Computed values

MS2 predicts that a neutral Sb-on-Al antisite defect in GaAlPSb (R3m) (28-atom simulation cell) has a density of states within about 0.4 eV of the Fermi level of 0.086 states/eV per atom.